Simulation summary

monoclinic benzene (C₆H₆), pressurized to 1 GPa
functional: mBEEF
remark: doubtful
hole effective mass (harmonic mean over directions): 2.529 m₀